* gaseous bis(ethylcyclopentadienyl)magnesium (Mg(EtCp)2), Mg atom (bonded to 10 C), in the isolated-molecule limit: r2SCAN+rVV10 shortest Mg–C bond length 2.31 Å, length of the longest magnesium–carbon bond 2.33 Å
* diamond cubic Si (Fd-3m), interstitial Ru, charge 0, spin 1, about Td symmetry, nucleus: Si with 4 Si at 2.35 to 2.36 Å, 4.52 Å from the atom with the most spin, mean of 12 alike: DD-PBE0 on HSE06 geometries spin density integrated over the atom's Voronoi cell 0.015 electrons
* polar dissociation of an isolated TeCl₃ molecule to TeCl₂⁺ and Cl⁻ by electron impact: PBE0-D3(BJ)//ωB97X-D3(BJ) (remark: not checked against measurements) E_th (thermochemical, 0 K) 6.96 eV
* single adatom of Cl on a one-layer-thick WSe₂ sheet: transition-state theory on HSE06//r2SCAN+rVV10 (remark: the same calculation in r2SCAN+rVV10 missed its lab check on barriers; the prefactor is assumed, and may be tenfold off) single-path hopping rate in the most favourable direction at 25 °C 8e+08 s⁻¹, single-path hopping rate in the most favourable direction at 100 °C 6.1e+09 s⁻¹, single-path hopping rate in the most favourable direction at 250 °C 6.6e+10 s⁻¹, single-path hopping rate in the most favourable direction at 400 °C 2.7e+11 s⁻¹
* metathesis reaction RhCl(CO)₂ + BH₃ → RhH(CO)₂ + BH₂Cl in the gas phase: ωB97X-D3(BJ) entropy of the singlet transition state for step 2 of 2 relative to the separated reactants at 298 K and 1 bar -162.1 J/(mol K), change in zero-point energy from the free reactants to the transition state of step 2 of 2 on the singlet surface 12.4 kJ mol⁻¹
* Al (Fm3̄m), cleavage along a (111) plane doped with Ti at Al sites, 3.63 Ti atoms/nm² (1 per 4 primitive in-plane cells), charge-neutral supercell, cleavage plane between atomic layers 2.30 Å apart, Ti in the crystal prior to cleavage: r2SCAN Bader charge on Ti 0.89 e, shortest titanium-aluminum distance 2.822 Å, elongation along the sheet normal 0.02 Å
* RhCl(PF₃)₂_ads on rhodium (111): RPBE//rev-vdW-DF2 (remark: the same calculation in rev-vdW-DF2 missed its lab check on binding energies) harmonic ΔG_ads at 200 °C, 10 Pa -0.04 eV, harmonic ΔG_ads at 300 °C, 10 Pa 0.25 eV, harmonic ΔG_ads at 400 °C, 10 Pa 0.54 eV
* clean (0001) surface of ruthenium, C atom (in CH3; bonded to 3 H, and to 3 Ru of the surface) of reacted SiMe3(NHSiMe3) (split into C5H16NSi2 (on Ru) and CH3 (on Ru)), surface concentration Γ = 0.99 nm⁻²: r2SCAN ΔSCF on r2SCAN+rVV10 geometries (remark: its lab check passed, but had no case like this; other products may be lower) C 1s core-level binding energy (CLBE, Fermi-level reference, aligned to one measured peak) 284.54 eV
* decomposition of adsorbed HCl to Cl and H adatoms over nickel-terminated delta-Ni₂Si(100) (lattice constants ordered b < a < c): r2SCAN+rVV10//rev-vdW-DF2 (remark: the same calculation in rev-vdW-DF2 missed its lab check; the saddle is mainly another motion than the bond's breaking) transition-state energy relative to the adsorbed reactant 0.06 eV, saddle-point energy with respect to the gaseous reactant -0.54 eV
* hydrolytic Si–O cleavage facilitated by aqueous H₂PO₄⁻ in a SiF₃-OSiH₃ cluster representing SiO₂, with 3 extra explicit water molecules and 1 M etchant, via an associative route other than the lowest route identified: ωB97M-V/SMD//B3LYP-D4 (remark: this method missed its lab check) Gibbs free energy of activation ΔG‡ at 25 °C for the greatest climb from the reactants or any previously reached minimum 54.5 kJ mol⁻¹
* amorphous In₂O₃, In atom (bonded to 5 O; to 6 O without the defect; 2.56 Å from the defect) at interstitial H (charge -1; as a hydroxyl; nearest metals In at 2.6 Å, In at 2.6 Å, In at 2.8 Å, In at 2.9 Å and In at 3.0 Å): r2SCAN (remark: such values missed their lab check, which had only other elements; a learned potential made the glass; it may ionize in a larger cell; metals trap two of the electrons, and in HSE06 such forms are almost never as stable as charge +1; includes a lasting rearrangement of the glass) nuclear quadrupole interaction constant C_Q(¹¹⁵In) -203 MHz, quadrupolar asymmetry parameter η_Q 0.76
* bare tungsten(110), reaction Ru(tmm)(CO)3 → C7H5O3Ru* + H* (by C-H scission; Ru(tmm)(CO)3 = tricarbonyl(trimethylenemethane)ruthenium) at a full inhibitor layer of acetylacetone (enol) (bound by Hacac → C5H7O2* + ½ H2; 2.7 per nm²), less one molecule per cell,, 1.48 nm² periodic slab, gas held at 10 Pa: transition-state theory on rev-vdW-DF2//r2SCAN+rVV10 (remark: not checked against measurements; assumes that the H is carried off; with estimated vibrations) log10 of the site-normalised net rate (s⁻¹) at 150 °C, parallel reactions not considered 4.2, log10 of the site-normalised net rate (s⁻¹) at 250 °C, parallel reactions not considered 4.2, log10 of the site-normalised net rate (s⁻¹) at 350 °C, parallel reactions not considered 4.1
* antipolar Pbca phase of ZrO₂ with 6.25% of the cations replaced by Gd, another 3.12% by Ce and 1.56% of the O atoms removed for charge compensation, fully relaxed, single Zr₂₉Gd₂CeO₆₃ SQS: PBEsol (remark: not checked against measurements) relative energy with respect to the ferroelectric Pca2_1 phase -4.0 meV per formula unit
* cubic Laves phase Al₂La, cell and coordinates from the r²SCAN meta-GGA: r2SCAN ρ₀λ product (constant mean free path approximation) 16.5 ×10⁻¹⁶ Ω m²
* amorphous In-Zn-O with In:Zn = 1:3, H atom (of a hydroxyl; nearest O at 0.974 and 2.10 Å; its O has Zn at 2.16 Å (which has 4 O), In at 2.25 Å (5 O), Zn at 2.26 Å (5 O)) at interstitial H (charge +1; as a hydroxyl; nearest metals Zn at 2.2 Å, Zn at 2.3 Å, In at 2.7 Å, In at 2.8 Å and Zn at 2.9 Å): r2SCAN (remark: such values missed their lab check, which had only other elements; a learned potential made the glass) ²H quadrupole coupling constant C_Q 0.272 MHz, quadrupolar asymmetry parameter η_Q 0.06
* amorphous In-Ga oxide (In:Ga = 1:2), H atom (neighbours Ga at 1.63 Å (which has 4 O), Ga at 1.84 Å (5 O); nearest O at 2.43 and 2.49 Å) at an O vacancy holding one H (charge -1; as H on metal; the missing O was bonded to 2 In and 2 Ga; nearest metals Ga at 1.9 Å, Ga at 2.4 Å, In at 2.5 Å, In at 2.6 Å and In at 2.7 Å): HSE06 on r2SCAN geometries (remark: such values missed their lab check, which had only other elements; a learned potential made the glass; metals trap two of the electrons, and in HSE06 such forms are almost never as stable as charge +1) ²H quadrupole coupling constant C_Q 0.085 MHz, quadrupolar asymmetry parameter η_Q 0.11